DFT results

Formula	Case	Method	Remark	Result
N₂ on the Si(100)-(2×1):Cl surface, one Cl on every dimer atom	coverage 0.85 per nm², intact	r²SCAN+rVV10	-	deformation energy of the substrate 0.00 eV; E(adsorbate in adsorbed geometry) − E(relaxed free adsorbate) 0.00 eV; interaction energy of the strained adsorbate and surface in the distortion/interaction analysis -0.09 eV; nonlocal correlation contribution to the adsorption energy (dispersion) -0.07 eV; ZPE change on adsorption 0.01 eV; highest harmonic ν̃ of the adsorbate 2425 cm-1
SiI4 adsorbed on amorphous SiO2 with 4.1 OH per nm²	coverage 0.69 per nm², intact	r²SCAN+rVV10	one small patch, and a learned potential made the glass; the surface is metastable, as it has a lower form	deformation energy of the substrate 0.03 eV; E(adsorbate in adsorbed geometry) − E(relaxed free adsorbate) 0.01 eV; interaction energy of the strained adsorbate and surface in the distortion/interaction analysis -0.83 eV; nonlocal correlation contribution to the adsorption energy (dispersion) -0.57 eV; ZPE change on adsorption 0.01 eV; highest harmonic ν̃ of the adsorbate 416 cm-1
adsorbed HfI₄ on a bare α-Al₂O₃ (0001) surface	coverage 0.73 per nm², intact	r²SCAN+rVV10	at best metastable, as a reacted form is lower in r2SCAN+rVV10	deformation energy of the substrate 3.15 eV; E(adsorbate in adsorbed geometry) − E(relaxed free adsorbate) 4.29 eV; interaction energy of the strained adsorbate and surface in the distortion/interaction analysis -11.48 eV; nonlocal correlation contribution to the adsorption energy (dispersion) -0.84 eV; ZPE change on adsorption 0.03 eV; highest harmonic ν̃ of the adsorbate 145 cm-1
SiH(NMe2)3 adsorbed on TiN(111), with a full layer of O in the places of the next N	coverage 1.08 per nm², intact	r²SCAN+rVV10	an idealized termination; at best metastable, as a reacted form is lower in r2SCAN+rVV10; a bond of the surface opens	deformation energy of the substrate 1.70 eV; E(adsorbate in adsorbed geometry) − E(relaxed free adsorbate) 0.81 eV; interaction energy of the strained adsorbate and surface in the distortion/interaction analysis -3.96 eV; nonlocal correlation contribution to the adsorption energy (dispersion) -0.68 eV
HCl adsorbed on Cu(100), with half a layer of Cl in fourfold hollows (c(2×2))	coverage 0.99 per nm², intact	r²SCAN+rVV10	-	deformation energy of the substrate 0.00 eV; E(adsorbate in adsorbed geometry) − E(relaxed free adsorbate) 0.00 eV; interaction energy of the strained adsorbate and surface in the distortion/interaction analysis -0.17 eV; nonlocal correlation contribution to the adsorption energy (dispersion) -0.10 eV; ZPE change on adsorption 0.02 eV; highest harmonic ν̃ of the adsorbate 2878 cm-1
clean anatase TiO₂(101) with adsorbed TiI₄	coverage 0.86 per nm², intact	r²SCAN+rVV10	-	deformation energy of the substrate 1.17 eV; E(adsorbate in adsorbed geometry) − E(relaxed free adsorbate) 1.35 eV; interaction energy of the strained adsorbate and surface in the distortion/interaction analysis -4.31 eV; nonlocal correlation contribution to the adsorption energy (dispersion) -0.71 eV; ZPE change on adsorption 0.02 eV; highest harmonic ν̃ of the adsorbate 337 cm-1
WOCl₄/Co(0001), clean surface	coverage 1.19 per nm², intact	r²SCAN+rVV10	partly dissociated, with a bond stretched by over 18%; at best metastable, as a reacted form is lower in r2SCAN+rVV10	deformation energy of the substrate 0.24 eV; E(adsorbate in adsorbed geometry) − E(relaxed free adsorbate) 3.05 eV; interaction energy of the strained adsorbate and surface in the distortion/interaction analysis -6.61 eV; nonlocal correlation contribution to the adsorption energy (dispersion) -0.81 eV; ZPE change on adsorption 0.00 eV; highest harmonic ν̃ of the adsorbate 880 cm-1
HfF4 adsorbed on β-Si3N4(0001) with 6.0 F and 6.0 NH per nm²	coverage 0.67 per nm², intact	r²SCAN+rVV10	-	deformation energy of the substrate 0.08 eV; E(adsorbate in adsorbed geometry) − E(relaxed free adsorbate) 0.12 eV; interaction energy of the strained adsorbate and surface in the distortion/interaction analysis -0.97 eV; nonlocal correlation contribution to the adsorption energy (dispersion) -0.23 eV; ZPE change on adsorption 0.02 eV; highest harmonic ν̃ of the adsorbate 680 cm-1
CH₄/hexagonal La₂O₃(0001) (clean)	coverage 0.83 per nm², intact	r²SCAN+rVV10	-	deformation energy of the substrate 0.00 eV; E(adsorbate in adsorbed geometry) − E(relaxed free adsorbate) 0.00 eV; interaction energy of the strained adsorbate and surface in the distortion/interaction analysis -0.21 eV; nonlocal correlation contribution to the adsorption energy (dispersion) -0.11 eV; ZPE change on adsorption 0.03 eV; highest harmonic ν̃ of the adsorbate 3139 cm-1
AlMe3 adsorbed on bare TaC(100)	coverage 0.78 per nm², intact	r²SCAN+rVV10	-	deformation energy of the substrate 0.28 eV; E(adsorbate in adsorbed geometry) − E(relaxed free adsorbate) 1.06 eV; interaction energy of the strained adsorbate and surface in the distortion/interaction analysis -3.55 eV; nonlocal correlation contribution to the adsorption energy (dispersion) -0.53 eV
hexafluorobutadiene adsorbed on Ir(111), with a quarter layer of O in fcc hollows (2×2)	coverage 0.98 per nm², intact	r²SCAN+rVV10	at best metastable, as a reacted form is lower in r2SCAN+rVV10; a bond of the surface opens	deformation energy of the substrate 2.86 eV; E(adsorbate in adsorbed geometry) − E(relaxed free adsorbate) 4.56 eV; interaction energy of the strained adsorbate and surface in the distortion/interaction analysis -10.42 eV; nonlocal correlation contribution to the adsorption energy (dispersion) -0.79 eV
Ta(NMe2)5 adsorbed on amorphous InGaZnO4 with 6.9 OH per nm²	coverage 0.86 per nm², intact	r²SCAN+rVV10	one small patch, and a learned potential made the glass; the surface is metastable, as it has a lower form; at best metastable, as a reacted form is lower in r2SCAN+rVV10	deformation energy of the substrate 1.53 eV; E(adsorbate in adsorbed geometry) − E(relaxed free adsorbate) 1.68 eV; interaction energy of the strained adsorbate and surface in the distortion/interaction analysis -5.08 eV; nonlocal correlation contribution to the adsorption energy (dispersion) -1.03 eV
NF₃ on Mo(110) with one threefold-hollow O per two surface Mo atoms in a (2×1) arrangement	coverage 0.89 per nm², intact	r²SCAN+rVV10	at best metastable, as a reacted form is lower in r2SCAN+rVV10	deformation energy of the substrate 0.02 eV; E(adsorbate in adsorbed geometry) − E(relaxed free adsorbate) 0.01 eV; interaction energy of the strained adsorbate and surface in the distortion/interaction analysis -0.35 eV; nonlocal correlation contribution to the adsorption energy (dispersion) -0.23 eV; ZPE change on adsorption 0.02 eV; highest harmonic ν̃ of the adsorbate 1022 cm-1
trisilylamine adsorbed on 4H-SiC(0001), with one OH on each top Si atom	coverage 1.02 per nm², intact	r²SCAN+rVV10	an idealized termination	deformation energy of the substrate 0.01 eV; E(adsorbate in adsorbed geometry) − E(relaxed free adsorbate) 0.07 eV; interaction energy of the strained adsorbate and surface in the distortion/interaction analysis -0.55 eV; nonlocal correlation contribution to the adsorption energy (dispersion) -0.36 eV
SiH2(NMe2)2 adsorbed on fluorinated monoclinic HfO2(-111), with 18.3 F per nm²	coverage 0.76 per nm², intact	r²SCAN+rVV10	the surface is metastable, as it has a lower form; a bond of the surface opens	deformation energy of the substrate 1.43 eV; E(adsorbate in adsorbed geometry) − E(relaxed free adsorbate) 0.50 eV; interaction energy of the strained adsorbate and surface in the distortion/interaction analysis -3.25 eV; nonlocal correlation contribution to the adsorption energy (dispersion) -0.37 eV
hexafluoroacetylacetone (enol) adsorbed on bare Si0.5Ge0.5(100), with buckled dimers (p(2×2))	coverage 0.82 per nm², intact	r²SCAN+rVV10	one random arrangement of the alloy	deformation energy of the substrate 0.59 eV; E(adsorbate in adsorbed geometry) − E(relaxed free adsorbate) 3.56 eV; interaction energy of the strained adsorbate and surface in the distortion/interaction analysis -6.72 eV; nonlocal correlation contribution to the adsorption energy (dispersion) -0.46 eV